## cubic BeS(110) grown on trigonal Te(10-10)
r²SCAN+rVV10 with HSE06 band edges results
valence band offset of BeS with respect to Te: -2.00 eV
conduction band offset of BeS with respect to Te: 1.67 eV

## trigonal CaMg2N2(0001) grown on hexagonal SrTa4O11(11-20)
r²SCAN+rVV10 with HSE06 band edges results
valence band offset of CaMg2N2 with respect to SrTa4O11: 2.12 eV
conduction band offset of CaMg2N2 with respect to SrTa4O11: 0.52 eV